[r2SCAN] ThFeSi (space group P4/nmm): density ρ = 9.12 g cm⁻³, formation energy ΔEcp relative to the most competing phases = 3 meV per atom, atomisation energy per atom = 5.60 eV/atom, DOS at EF = 0.58 per eV per atom